Relaxed structures from a DFT study of the aqueous cleavage of the Si-O bond of Si(NH2)2(OH)-OSiH3 (a cluster model of silicon oxynitride) by OH⁻ with N(CH3)4⁺; 3 further explicit waters, its parts already together

They can include metastable forms and fragments. Learned potentials proposed many of the starting structures.

The reactants' complex (4 C, 27 H, 3 N, 6 O and 2 Si atoms, singlet), relaxed in B3LYP-D4 in a continuum of water:
42
pbc="F F F"
N 2.25 2.525 -0.973
Si 1.095 2.143 0.281
N 0.672 3.472 1.338
O 1.603 0.914 1.147
O -0.294 1.882 -0.589
Si -1.892 2.218 -0.703
O 2.859 -1.17 0.226
C -0.892 -1.761 0.646
N -1.139 -2.279 -0.739
C -2.565 -2.023 -1.122
C -0.225 -1.581 -1.702
C -0.87 -3.753 -0.776
O 2.894 0.1 -2.298
O 0.451 0.159 3.358
O -1.261 2.383 3.119
H 1.956 3.241 -1.639
H 3.182 2.777 -0.638
H 0.336 4.322 0.882
H 1.397 3.744 2.003
H 2.383 -0.352 0.593
H -2.319 1.991 -2.105
H -2.165 3.63 -0.333
H -2.681 1.329 0.185
H 3.735 -1.158 0.636
H -1.57 -2.275 1.337
H 0.152 -1.962 0.91
H -1.081 -0.683 0.654
H -2.748 -0.944 -1.087
H -2.728 -2.406 -2.137
H -3.216 -2.542 -0.408
H 0.809 -1.796 -1.414
H -0.414 -0.504 -1.644
H -0.431 -1.957 -2.711
H -1.056 -4.115 -1.795
H 0.176 -3.922 -0.495
H -1.542 -4.248 -0.066
H 2.647 0.981 -1.911
H 2.939 -0.471 -1.5
H 0.896 0.431 2.487
H 0.087 -0.723 3.196
H -0.644 2.841 2.49
H -0.787 1.542 3.3

The products' complex (4 C, 27 H, 3 N, 6 O and 2 Si atoms, singlet), relaxed in B3LYP-D4 in a continuum of water:
42
pbc="F F F"
N -0.169 -2.276 1.087
Si 1.178 -1.376 1.672
N 2.566 -2.373 1.412
O 0.908 -0.992 3.264
O 1.594 0.032 -1.643
Si 1.568 1.378 -2.527
O 1.356 0.052 0.913
C -3.479 2.446 0.39
N -2.12 1.839 0.557
C -1.971 1.324 1.957
C -1.952 0.707 -0.411
C -1.071 2.877 0.292
O 1.807 -3.721 -2.572
O -0.203 -1.95 -1.788
O 3.465 -1.856 -1.291
H -0.167 -3.281 1.267
H 1.001 -3.197 -2.355
H 2.449 -3.375 1.57
H 3.424 -2.076 1.88
H 1.453 -0.296 3.66
H 2.556 1.347 -3.652
H 1.888 2.602 -1.727
H 0.234 1.634 -3.156
H -0.254 -2.136 -0.82
H -3.584 3.269 1.107
H -4.231 1.672 0.584
H -3.571 2.819 -0.637
H -2.735 0.558 2.129
H -2.104 2.162 2.652
H -0.969 0.895 2.064
H -2.073 1.097 -1.428
H -0.951 0.287 -0.282
H -2.715 -0.051 -0.197
H -1.208 3.701 1.003
H -0.086 2.417 0.424
H -1.189 3.235 -0.738
H -1.094 -1.909 1.315
H 0.427 -1.177 -1.821
H 1.458 0.064 -0.105
H 2.516 -3.163 -2.178
H 3.208 -2.1 -0.368
H 2.838 -1.109 -1.501

An intermediate (4 C, 27 H, 3 N, 6 O and 2 Si atoms, singlet), relaxed in B3LYP-D4 in a continuum of water:
42
pbc="F F F"
N -0.708 1.894 -1.608
Si -1.661 1.929 -0.114
N -0.919 1.629 1.457
O -3.337 2.254 -0.222
O -1.993 0.193 -0.312
Si -3.307 -0.724 -0.09
O 1.258 4.311 0.895
C 1.105 -4.053 0.092
N 1.164 -2.556 0.055
C 0.542 -2.064 -1.218
C 2.593 -2.108 0.118
C 0.416 -1.997 1.229
O -1.278 3.683 0.129
O 1.988 1.32 -1.46
O 1.875 1.534 1.318
H -0.989 1.175 -2.273
H -0.61 2.78 -2.103
H -0.943 2.402 2.12
H -1.206 0.773 1.926
H -3.544 3.181 -0.041
H -3.952 -0.514 1.239
H -2.908 -2.158 -0.158
H -4.356 -0.519 -1.129
H 0.33 4.108 0.604
H 0.054 -4.361 0.048
H 1.566 -4.396 1.026
H 1.655 -4.444 -0.772
H 1.108 -2.477 -2.061
H -0.499 -2.404 -1.249
H 0.584 -0.97 -1.226
H 2.614 -1.013 0.095
H 3.126 -2.521 -0.746
H 3.032 -2.479 1.052
H 0.885 -2.371 2.147
H 0.469 -0.905 1.187
H -0.626 -2.331 1.168
H 1.622 3.424 1.1
H -1.497 4.239 -0.631
H 2.419 2.106 -1.826
H 1.002 1.53 -1.492
H 2.051 1.402 0.359
H 0.877 1.494 1.37
